Simulation summary

| Compound | Symmetry | Case | Functional | Remark | Result |
|---|---|---|---|---|---|
| gaseous CF3CF=CHF | - | name: (Z)-1,2,3,3,3-pentafluoropropene | binary-encounter-Bethe (BEB) theory on Hartree-Fock orbitals with an ωB97M-V threshold | not checked against measurements | total electron-impact ionization cross section at 100 eV 9.02 Å²; total electron-impact ionization cross section at 200 eV 8.41 Å²; total electron-impact ionization cross section at 500 eV 5.62 Å²; total electron-impact ionization cross section at 1000 eV 3.60 Å² |
| amorphous SiO2 film surface with an areal OH density of 4.1/nm² | - | CF3COOH adsorbed, 1.45 nm² cell | rev-vdW-DF2//r2SCAN+rVV10 | not checked against measurements; one patch of a glass that a learned potential made; the slab has a lower form | molecular adsorption energy (negative if bound) -0.92 eV |
| non-crystalline In–Ga–Zn oxide with [In]:[Ga]:[Zn] = 3:1:2 | - | O atom (bonded to 2 In and 2 Zn; 2.61 Å from the defect) at interstitial H (charge -1; as H on metal; nearest metals Zn at 1.7 Å, In at 2.0 Å, Ga at 2.9 Å, Zn at 2.9 Å and Zn at 3.2 Å) | HSE06 on r2SCAN geometries | such values missed their lab check; a learned potential made the glass; usually not the lowest form at this charge | quadrupole coupling C_Q of ¹⁷O -1.18 MHz |
| amorphous InGaZnO4 of low density (5.53 g/cm³) | - | O atom (bonded to 1 In, 1 Ga and 1 Zn; 3.76 Å from the defect) at an O vacancy (charge +2; the missing O was bonded to 3 In and 1 Ga; nearest metals Ga at 2.1 Å, In at 2.4 Å, In at 2.4 Å, In at 2.6 Å and In at 3.1 Å) | r2SCAN | not checked against measurements; a learned potential made the glass; without the cell's charged background, about 0.2 eV higher per unit of positive charge; with the core hole its sign may differ | initial-state O 1s binding-energy shift (relative to its element's mean in the defect-free film) 0.00 eV; initial-state O 1s binding-energy shift (relative to the same atom without the defect) 0.42 eV |
| reaction CoBr3(g) → CoBr2(g) + Br(g) | - | - | B2GP-PLYP-D3(BJ)//ωB97X-D3(BJ) | not checked against measurements | bond dissociation energy at 0 K 1.30 eV |
| V_O+2H complex in a-InGaO (In:Ga = 1:2) | - | mean over sites | HSE06 (relaxed in HSE06) | a learned potential made the glass; not checked against measurements; the RPA puts such levels lower in energy | transition level below conduction band (+2/0) -0.35 eV; transition level below conduction band (+2/0, after any downhill hop at each charge) -0.30 eV |
| 2H-tungsten diselenide | P6_3/mmc, hexagonal | selenium-site hydrogen (H_Se) | HSE06 | this method missed its lab check | highest stable charge 1 e; lowest stable charge -1 e |
| alumina | - | O primary knock-on atom (PKA), corundum structure, bonded to 4 Al, 190-atom cell at 0 K, kicked along [-0.57 1 -0.43 -0.25], 48° from pointing at a bonded neighbour, on a line that passes 1.1 Å from the O atom 4.5 Å ahead, one trajectory after a recoil of 32.6 eV | r2SCAN molecular dynamics | - | kinetic energy of the struck atom (at 2.84 fs) 29.64 eV; kinetic energy of the struck atom (at 3.99 fs) 27.04 eV; kinetic energy of the struck atom (at 5.77 fs) 22.16 eV; kinetic energy of the struck atom (at 8.39 fs) 15.42 eV; kinetic energy of the struck atom (at 12.33 fs) 11.25 eV; kinetic energy of the struck atom (at 19.06 fs) 9.02 eV |
| clean Ge(100)-p(2×2) with buckled dimers | - | etch step CF4(g) → CF3 (on 1 Ge) + F (on 1 Ge) (CF4 breaking its C-F bond), 1.28 nm² cell | transition-state theory on RPBE//r2SCAN+rVV10 | not checked against measurements | log10 of the rate of crossing the barrier in s⁻¹ (from the gas at 1 Torr, per free site, 25 °C) -23.3; log10 of the rate of crossing the barrier in s⁻¹ (from the gas at 1 Torr, per free site, 250 °C) -11.7; log10 of the rate of crossing the barrier in s⁻¹ (from the gas at 1 Torr, per free site, 600 °C) -5.2 |
| supported Co_5 cluster on a single layer of WS2 | - | unreacted with the surface | rev-vdW-DF2 | the same calculation in r2SCAN+rVV10 missed its lab check; the flat form isn't level | energy of the heaped or upright form less the flat-lying form -1.11 eV |
| amorphous InZnO_x (In/Zn = 1/3) | - | Zn atom (bonded to 5 O; 3.60 Å from the defect) at an O vacancy holding one H (charge +1; as H on metal; the missing O was bonded to 1 In and 3 Zn; nearest metals Zn at 1.9 Å, In at 2.1 Å, Zn at 2.3 Å, Zn at 2.8 Å and Zn at 3.2 Å) | LAK on r2SCAN geometries | such values missed their lab check; a learned potential made the glass | quadrupole coupling C_Q of ⁶⁷Zn 13.3 MHz |
| calcium fluoride | Fm-3m, cubic | fluorine-site phosphorus (P_F), with the pure elements as reservoirs | HSE06 | not checked against measurements | formation energy with Fermi level at valence band top (charge -1) 16.64 eV; formation energy with Fermi level at valence band top (charge -2) 23.86 eV |
| clean NiSi(010) slab (Miller indices referred to the Pnma cell with b shortest) | - | surface Ni atom (bonded to H and 5 Si, and to Si of the adsorbate; 0.2 Å above the adsorbate-free surface's top heavy atom) beside intact adsorbed SiH3(NiPr2), coverage 0.89 per nm² | RPBE ΔSCF on r2SCAN+rVV10 geometries | its lab check passed, but had no case like this; the thin slab distorts; the surface is metastable, as it has a lower form | core-level Ni 2p3/2 binding-energy shift (relative to the substrate's own line) -0.46 eV |
| atomic F adsorbed on fluorinated monoclinic ZrO2(-111), with 18.0 F per nm² | - | coverage 0.75 per nm² | r2SCAN+rVV10 | not checked against measurements; the surface is metastable, as it has a lower form; a bond of the surface opens | adsorption energy (negative if bound) -1.83 eV; adsorption energy (against half a free F2 molecule) -0.97 eV |
| the reaction Ru(EtCp)* + O* → Ru* + cyclo[C(CH2CH3)(O)CHCHCHCH]* on Ru(10-15) | - | - | rev-vdW-DF2 | this method puts whole depositions too far uphill | reaction energy (each species adsorbed separately) 1.81 eV |
| non-crystalline In–Ga–Zn oxide with [In]:[Ga]:[Zn] = 2:1:3 | - | In atom (bonded to 5 O; 3.52 Å from the defect) at an O vacancy (charge +2; the missing O was bonded to 2 In and 2 Zn; nearest metals Zn at 2.5 Å, Zn at 2.5 Å, In at 2.5 Å, In at 3.0 Å and Zn at 3.1 Å) | HSE06 on r2SCAN geometries | such values missed their lab check, which had only other elements; a learned potential made the glass | quadrupole coupling C_Q of ¹¹⁵In -169 MHz |
| lanthanum and tungsten co-doped HfO2, antipolar orthorhombic phase (Pbca), at 12.5% and 6.25% of cation sites, respectively | - | stress-free, one quasi-random Hf26La4W2O64 cell | HSE06 on r2SCAN+rVV10 geometries | not checked against measurements | energy relative to the polar Pca21 phase 7.6 meV per formula unit |
| substitutional N at the O site in a-InGaZnO with In:Ga:Zn = 1:1:4 | - | at an O site originally bonded to Zn at 1.87 Å, Zn at 1.92 Å, Zn at 1.93 Å, In at 2.24 Å, Fermi level at the conduction band minimum, against ½N2 and ½O2 | HSE06 (relaxed in HSE06) | a learned potential made the glass; not checked against measurements, and a related check on crystals missed; one site in one model | formation energy (charge +1) 5.47 eV; formation energy (charge 0) 4.87 eV; formation energy (charge -1) 4.18 eV |
| amorphous Si3N4 with 4.3 NH2 and 4.3 NH per nm² | - | reaction N-H* + Ru(EtCp)2 → N-Ru(EtCp)* + EtCpH (Ru(EtCp)2 = bis(ethylcyclopentadienyl)ruthenium) at a full inhibitor layer of butylamine (bound by BuNH2 → C4H11N*; 1.7 per nm²), less one molecule per cell,, 1.16 nm² cell | ωB97M-V//r2SCAN+rVV10 | not checked against measurements; its edge-sharing tetrahedra may be unusually reactive; one patch of a glass that a learned potential made; the separated products may be too high; the slab has a lower form | reaction energy (from the separated reactants to the separated products) 1.63 eV |
| AlAuY | Pnma, orthorhombic | r2SCAN structure, axes b < a < c | r2SCAN | - | mean Fermi velocity 4.87 ×10⁵ m/s |
| RhCl(PF3)2(a) + Al(CH3)2(a) → Al(CH3)2Cl(a) + Rh(PF3)2(a) on a Rh(211) surface | - | - | optB88-vdW//rev-vdW-DF2 | the same calculation in rev-vdW-DF2 missed its lab check; a bond is so stretched that an adsorbate may be little more than its pieces; the barrier may be far too high, as the path may not begin at the reactant's lowest pose; only an estimate, as no saddle converged | activation barrier from the separately adsorbed reactants 0.71 eV |
| CH4 adsorbed on hydroxylated wurtzite ZnO(10-10), with 3.0 terminal OH, 3.0 bridging OH and 3.0 H2O per nm² | - | coverage 0.75 per nm², intact | r2SCAN+rVV10 | - | shortest nonbonded distance from adsorbate H to surface Zn 2.98 Å; largest change in C-H bond length on adsorption 0.003 Å |
| V_O in a-In-Ga-Zn-O (In:Ga:Zn = 5:1:6) | - | 162-atom sample no. 4, Fermi level at the conduction band minimum, against ½O2 | r2SCAN | a learned potential made the glass; not checked against measurements; corrected for the glass's own relaxation; the neutral vacancy may ionise in a larger cell | formation energy at the most stable site (charge 0) 2.94 eV |
| hydroxylated bixbyite In2O3(111) with 3.4×10¹⁴ cm⁻² bridging OH groups | - | reaction O-H* + SiH(NMe2)3 → O-SiH(NMe2)2* + HNMe2 (first ligand exchange), 1.78 nm² cell | r2SCAN+rVV10 | - | zero-point correction to the activation barrier (from the adsorbed state) 0.01 eV; zero-point correction to the transition-state energy (relative to the separated reactants) 0.02 eV; zero-point correction to the adsorption energy before reaction 0.01 eV; zero-point correction to the reaction energy (from the separated reactants to the separated products) 0.00 eV |